Crystal	Symmetry	Method	Result
Y6AsS5	C2/m	r2SCAN	elastic constant (C44) 77.7 GPa; elastic constant (C55) 78.2 GPa; elastic constant (C66) 54.2 GPa; elastic constant (C15) -32.8 GPa; elastic constant (C25) 32.6 GPa; elastic constant (C35) 0.1 GPa
Ca2AuGa	Amm2, No. 38	r2SCAN	elastic constant (C11) 61.0 GPa; elastic constant (C12) 41.2 GPa; elastic constant (C13) 49.2 GPa; elastic constant (C22) 41.7 GPa; elastic constant (C23) 34.3 GPa; elastic constant (C33) 59.5 GPa
Hf2Ti2C3	C2/m, No. 12	r2SCAN	elastic constant (C46) -4.6 GPa
Bi3InSn2Se8	C2/m, No. 12	r2SCAN+rVV10	elastic constant (C44) 15.2 GPa; elastic constant (C55) 20.1 GPa; elastic constant (C66) 34.9 GPa; elastic constant (C15) -2.2 GPa; elastic constant (C25) -1.1 GPa; elastic constant (C35) -5.2 GPa
BaMg2Ir	Cmcm, No. 63	r2SCAN	elastic constant (C44) 18.0 GPa; elastic constant (C55) 35.4 GPa; elastic constant (C66) 22.2 GPa
CoZn3	I4/mmm, No. 139	r2SCAN	elastic constant (C11) 171 GPa; elastic constant (C12) 86.0 GPa; elastic constant (C13) 115 GPa; elastic constant (C33) 171 GPa; elastic constant (C44) 94.4 GPa; elastic constant (C66) 73.2 GPa
Hf3FeRu4	P4/mmm, No. 123	r2SCAN	elastic constant (C11) 385 GPa; elastic constant (C12) 127 GPa; elastic constant (C13) 121 GPa; elastic constant (C33) 392 GPa; elastic constant (C44) 88.1 GPa; elastic constant (C66) 95.7 GPa
Sc3Pt2In	P4/mmm, No. 123	r2SCAN	elastic constant (C11) 154 GPa; elastic constant (C12) 87.3 GPa; elastic constant (C13) 90.8 GPa; elastic constant (C33) 120 GPa; elastic constant (C44) 56.5 GPa; elastic constant (C66) 51.5 GPa
Y5RuAg4	P4/mmm, No. 123	r2SCAN	elastic constant (C11) 122 GPa; elastic constant (C12) 56.4 GPa; elastic constant (C13) 61.0 GPa; elastic constant (C33) 111 GPa; elastic constant (C44) 34.5 GPa; elastic constant (C66) 30.4 GPa
BaCaV2O7	Pnma	r2SCAN	elastic constant (C44) 22.0 GPa; elastic constant (C55) 25.0 GPa; elastic constant (C66) 20.3 GPa
Sc4Ru3Rh	I4/mmm, No. 139	r2SCAN	elastic constant (C11) 229 GPa; elastic constant (C12) 135 GPa; elastic constant (C13) 91.2 GPa; elastic constant (C33) 272 GPa; elastic constant (C44) 48.0 GPa; elastic constant (C66) 91.1 GPa
NbWB2	Pmc21	r2SCAN	elastic constant (C11) 573 GPa; elastic constant (C12) 182 GPa; elastic constant (C13) 204 GPa; elastic constant (C22) 530 GPa; elastic constant (C23) 207 GPa; elastic constant (C33) 539 GPa
NdGaGe2O7	P21/c	r2SCAN	elastic constant (C44) 63.9 GPa; elastic constant (C55) 62.0 GPa; elastic constant (C66) 59.0 GPa; elastic constant (C15) 15.7 GPa; elastic constant (C25) -1.2 GPa; elastic constant (C35) -30.8 GPa
K3NdAs2S8	C2/c, No. 15	r2SCAN+rVV10	elastic constant (C44) 8.0 GPa; elastic constant (C55) 14.0 GPa; elastic constant (C66) 9.5 GPa; elastic constant (C15) 4.0 GPa; elastic constant (C25) 2.2 GPa; elastic constant (C35) 10.2 GPa
MnGa2TeSe3	P1	r2SCAN+rVV10	elastic constant (C24) -4.3 GPa; elastic constant (C25) -1.6 GPa; elastic constant (C26) 1.7 GPa; elastic constant (C34) -2.8 GPa; elastic constant (C35) -3.8 GPa; elastic constant (C36) 0.5 GPa
Ag5Zn	P-62m	r2SCAN	elastic constant (C11) 144 GPa; elastic constant (C12) 93.5 GPa; elastic constant (C13) 72.7 GPa; elastic constant (C33) 170 GPa; elastic constant (C44) 21.6 GPa